r²SCAN+rVV10 predicts that Rb$_{6}$HgS$_{4}$ [P6$_{3}$mc] has a one-dimensional r.m.s. amplitude of vibration of rubidium atoms at 0 K of 0.056 Å, a one-dimensional r.m.s. amplitude of vibration of mercury atoms at 0 K of 0.041 Å and a one-dimensional r.m.s. amplitude of vibration of sulfur atoms at 0 K of 0.061 Å.